According to MACE-MPA-0 (machine-learned potential), CrIr3 (space group R-3m, #166) has a volume of 14 Å³/atom.
According to r2SCAN, RbTaSCl4 (space group C2, #5) (biaxial ε_∥ = +1%, (010) plane) has a static dielectric constant of 7.
At the rigid-ion Morse (force field) level, rutile-type zirconium(IV) oxide ((001) biaxial strain, ε_∥ = +3%, ε_⊥ = 0) shows an energy relative to the unstrained cell of 38.24 meV/atom and a mean in-plane stress, positive in tension of 14.77 GPa.
At the PET-MAD-S 1.6+D3(BJ) (machine-learned potential) level, NaAgTe (space group Cmme, #67) shows a volume of 30 Å³/atom.
According to PET-OMAD-S (machine-learned potential), Cd2ZnSeTe2 (space group Imm2, #44) has a lowest optical phonon at the zone centre (negative if imaginary) of 33.46 cm⁻¹, a mean lattice thermal conductivity at 300 K of 3.735 W/(m K) and a mean lattice thermal conductivity at 300 K with a single isotope of each element of 3.790 W/(m K).
According to PBEsol, β-disodium disulfide has a calculated smallest direct gap of 1.227 eV.
According to r2SCAN-L, Hf2NbV5S12 (space group P1) (remark: doubtful) has a hole mass (harmonic mean over directions) of 3.953 m_e.
At the PBEsol+DMFT level, Ir2PdGa (space group P4/mmm, #123) shows a largest lasting moment of a d shell in the paramagnet of 0.041 μB, a largest instantaneous moment of a d shell of 0.847 μB and a mass enhancement of the quasiparticles of 1.020.